Computed values

GaTaO4 (Pbcn) by DFT (r2SCAN) -> elastic constant (C44) 120 GPa, elastic constant (C55) 199 GPa, elastic constant (C66) 120 GPa
tetragonal Ba2InGa3Sn4 intermetallic (P-4m2) by DFT (r2SCAN) -> elastic constant (C11) 58.7 GPa, elastic constant (C12) 53.4 GPa, elastic constant (C13) 24.9 GPa, elastic constant (C33) 76.8 GPa, elastic constant (C44) 25.0 GPa, elastic constant (C66) 11.2 GPa
orthorhombic Mn3Pd4Cu intermetallic (Fmmm) by DFT (r2SCAN) -> elastic constant (C11) 232 GPa, elastic constant (C12) 132 GPa, elastic constant (C13) 73.9 GPa, elastic constant (C22) 199 GPa, elastic constant (C23) 132 GPa, elastic constant (C33) 235 GPa
monoclinic C3H9AlCl2OSi (P21/c) by r²SCAN+rVV10 -> elastic constant (C46) -0.2 GPa
Pd8CuAl2 (C2/m) by DFT (r2SCAN) -> elastic constant (C46) 10.1 GPa
monoclinic WSb2O6 (P21) by DFT (r2SCAN) -> elastic constant (C44) 32.3 GPa, elastic constant (C55) 34.0 GPa, elastic constant (C66) 31.3 GPa, elastic constant (C15) -1.5 GPa, elastic constant (C25) 6.6 GPa, elastic constant (C35) -5.8 GPa
triclinic Ba2MgZn5 intermetallic (P1) by DFT (r2SCAN) -> elastic constant (C11) 35.5 GPa, elastic constant (C12) 24.9 GPa, elastic constant (C13) 28.8 GPa, elastic constant (C22) 69.2 GPa, elastic constant (C23) 18.0 GPa, elastic constant (C33) 62.1 GPa
orthorhombic SnIn2Pd2RhLa3 (Amm2) by DFT (r2SCAN) -> elastic constant (C11) 121 GPa, elastic constant (C12) 75.5 GPa, elastic constant (C13) 72.9 GPa, elastic constant (C22) 113 GPa, elastic constant (C23) 61.4 GPa, elastic constant (C33) 112 GPa